## dissociative attachment of a free electron to CH2I2 (gas phase, products CHI2⁻ and H)
PBE0-D3(BJ)//ωB97X-D3(BJ) results
remark: not checked against measurements
thermochemical threshold at 0 K: 2.15 eV